[HSE06 + spin-orbit coupling] GaSb/Hg0.4375Mg0.5625Se on GaSb(110): hole barrier from the first layer into the second = 1.52 eV, calculated first layer's gap = 0.593 eV, calculated second layer's gap = 1.48 eV
[a dielectric-dependent hybrid + spin-orbit coupling] PbHfO3/PbHfxTi1−xO3 (x = 0.25), (001) orientation, at the in-plane lattice constant of KTaO3: hole barrier from the first layer into the second = -0.140 eV, calculated first layer's gap = 3.05 eV, calculated second layer's gap = 2.50 eV
[HSE06 + spin-orbit coupling] GaAs1−xSbx (x = 0.25)/Ge, (110) orientation, at the in-plane lattice constant of GaAs: hole barrier from the first layer into the second = -0.196 eV, calculated first layer's gap = 0.959 eV, calculated second layer's gap = 0.711 eV
[HSE06 + spin-orbit coupling] InxAl1−xN (x = 0.1875)/AlxGa1−xN (x = 0.0625), (0001) orientation, at the in-plane lattice constant of GaN (remark: this method failed a lab check: barrier for holes): hole barrier from the first layer into the second = -0.0883 eV
[a dielectric-dependent hybrid + spin-orbit coupling] β-(AlxGa1−x)2O3 (x = 0.125)/β-AlGaO3, (−201) orientation, at the in-plane lattice constant of β-AlGaO3 (remark: this method failed a lab check: barrier for holes): hole barrier from the first layer into the second = 0.201 eV
[a dielectric-dependent hybrid + spin-orbit coupling] BiScO3/AgNbO3 on AgNbO3(001): hole barrier from the first layer into the second = 0.0663 eV, calculated first layer's gap = 3.61 eV, calculated second layer's gap = 2.26 eV
[HSE06 + spin-orbit coupling] Al0.4375Ga0.5625N/In0.125Al0.875N on In0.125Al0.875N(0001) (remark: this method failed a lab check: barrier for holes): hole barrier from the first layer into the second = 0.153 eV
[a dielectric-dependent hybrid + spin-orbit coupling] Ca0.5Pb0.5Zr0.5Sn0.5O3/SrHfO3, (001) orientation, at the in-plane lattice constant of SrHfO3: hole barrier from the first layer into the second = 1.25 eV, calculated first layer's gap = 4.44 eV, calculated second layer's gap = 6.44 eV
[HSE06 + spin-orbit coupling] ZnS1−xTex (x = 0.375)/In0.375Ga0.625As0.25P0.75, (110) orientation, at the in-plane lattice constant of Ge: hole barrier from the first layer into the second = -0.191 eV, calculated first layer's gap = 1.99 eV, calculated second layer's gap = 1.71 eV
[a dielectric-dependent hybrid + spin-orbit coupling] β-(InxGa1−x)2O3 (x = 0.25)/β-Al0.25In0.25Ga1.5O3, (−201) orientation, at the in-plane lattice constant of β-In0.5Ga1.5O3 (remark: this method failed a lab check: barrier for holes): hole barrier from the first layer into the second = 0.0955 eV
[a dielectric-dependent hybrid + spin-orbit coupling] KTaxNb1−xO3 (x = 0.5)/YxBi1−xScO3 (x = 0.5), (001) orientation, at the in-plane lattice constant of KTa0.5Nb0.5O3: hole barrier from the first layer into the second = -0.806 eV, calculated first layer's gap = 3.29 eV, calculated second layer's gap = 4.20 eV
[HSE06 + spin-orbit coupling] MgxZn1−xO (x = 0.125)/ZnO, (0001) orientation, at the in-plane lattice constant of GaN (remark: this method failed a lab check: barrier for holes): hole barrier from the first layer into the second = -0.106 eV
[HSE06 + spin-orbit coupling] GaN/In0.25Al0.3125Ga0.4375N on GaN(10−10) (remark: this method failed a lab check: barrier for holes): hole barrier from the first layer into the second = 0.0721 eV
[HSE06 + spin-orbit coupling] InP/ZnxMg1−xSe (x = 0.1875), (110) orientation, at the in-plane lattice constant of InP: hole barrier from the first layer into the second = 1.20 eV, calculated first layer's gap = 1.38 eV, calculated second layer's gap = 3.21 eV
[HSE06 + spin-orbit coupling] AlxGa1−xN (x = 0.0625)/InxGa1−xN (x = 0.25), (0001) orientation, at the in-plane lattice constant of GaN (remark: this method failed a lab check: barrier for holes): hole barrier from the first layer into the second = -0.323 eV
[a dielectric-dependent hybrid + spin-orbit coupling] β-In0.5Ga1.5O3/β-AlIn0.5Ga0.5O3 on β-In0.5Ga1.5O3(−201) (remark: this method failed a lab check: barrier for holes): hole barrier from the first layer into the second = 0.164 eV
[HSE06 + spin-orbit coupling] GaSb/ZnxCd1−xTe (x = 0.9375), (110) orientation, at the in-plane lattice constant of GaSb: hole barrier from the first layer into the second = 0.776 eV, calculated first layer's gap = 0.593 eV, calculated second layer's gap = 1.91 eV
[a dielectric-dependent hybrid + spin-orbit coupling] BaZrxSn1−xO3 (x = 0.5)/LaScO3, (001) orientation, at the in-plane lattice constant of BaZr0.5Sn0.5O3: hole barrier from the first layer into the second = -0.459 eV, calculated first layer's gap = 6.44 eV, calculated second layer's gap = 5.96 eV
[HSE06 + spin-orbit coupling] AlxGa1−xN (x = 0.0625)/AlN, (0001) orientation, at the in-plane lattice constant of AlN (remark: this method failed a lab check: barrier for holes): hole barrier from the first layer into the second = 0.838 eV
[HSE06 + spin-orbit coupling] InxAl1−xAs (x = 0.5)/AlAs, (110) orientation, at the in-plane lattice constant of AlAs: hole barrier from the first layer into the second = 0.523 eV, calculated second layer's gap = 1.99 eV
[a dielectric-dependent hybrid + spin-orbit coupling] NaTa0.75Nb0.25O3/SrSn0.25Ti0.75O3 on SrTiO3(001): hole barrier from the first layer into the second = -0.234 eV, calculated first layer's gap = 4.07 eV, calculated second layer's gap = 3.81 eV
[HSE06 + spin-orbit coupling] GaN/AlxGa1−xN (x = 0.125), (10−10) orientation, at the in-plane lattice constant of Al0.5Ga0.5N (remark: this method failed a lab check: barrier for holes): hole barrier from the first layer into the second = 0.118 eV
[HSE06 + spin-orbit coupling] Al0.8125Ga0.1875N/In0.0625Al0.9375N on AlN(10−10) (remark: this method failed a lab check: barrier for holes): hole barrier from the first layer into the second = 0.0172 eV
[a dielectric-dependent hybrid + spin-orbit coupling] BaxPb1−xZrO3 (x = 0.5)/SrxPb1−xHfO3 (x = 0.5), (001) orientation, at the in-plane lattice constant of Sr0.5Pb0.5HfO3: hole barrier from the first layer into the second = -0.190 eV, calculated first layer's gap = 4.21 eV, calculated second layer's gap = 4.27 eV
[HSE06 + spin-orbit coupling] In0.1875Al0.375Ga0.4375N/GaN, (0001) orientation, at the in-plane lattice constant of GaN (remark: this method failed a lab check: barrier for holes): hole barrier from the first layer into the second = -0.0753 eV
[HSE06 + spin-orbit coupling] InxGa1−xN (x = 0.125)/InxAl1−xN (x = 0.3125), (10−10) orientation, at the in-plane lattice constant of GaN (remark: this method failed a lab check: barrier for holes): hole barrier from the first layer into the second = 0.111 eV
[a dielectric-dependent hybrid + spin-orbit coupling] LaScO3/PbHfO3, (001) orientation, at the in-plane lattice constant of LaScO3: hole barrier from the first layer into the second = -0.816 eV, calculated first layer's gap = 6.17 eV, calculated second layer's gap = 3.45 eV
[HSE06 + spin-orbit coupling] Al0.3125Ga0.6875P0.6875Sb0.3125/Ge, (110) orientation, at the in-plane lattice constant of Ge: hole barrier from the first layer into the second = -0.551 eV, calculated first layer's gap = 1.50 eV, calculated second layer's gap = 0.716 eV
[a dielectric-dependent hybrid + spin-orbit coupling] LaGaxSc1−xO3 (x = 0.75)/AgTaO3, (001) orientation, at the in-plane lattice constant of SrHf0.5Ge0.5O3: hole barrier from the first layer into the second = -0.656 eV, calculated first layer's gap = 6.44 eV, calculated second layer's gap = 3.29 eV
[a dielectric-dependent hybrid + spin-orbit coupling] K0.5Ag0.5TaO3/PbTiO3 on SrTiO3(001): hole barrier from the first layer into the second = -0.826 eV, calculated first layer's gap = 3.50 eV, calculated second layer's gap = 2.41 eV
[a dielectric-dependent hybrid + spin-orbit coupling] SrHfO3/KTaxNb1−xO3 (x = 0.25), (001) orientation, at the in-plane lattice constant of PbHfO3: hole barrier from the first layer into the second = -0.748 eV, calculated first layer's gap = 6.43 eV, calculated second layer's gap = 2.79 eV
[HSE06 + spin-orbit coupling] In0.1875Al0.1875Ga0.625As/CdxMg1−xS (x = 0.3125), (110) orientation, at the in-plane lattice constant of AlAs: hole barrier from the first layer into the second = 2.07 eV, calculated first layer's gap = 1.35 eV, calculated second layer's gap = 3.50 eV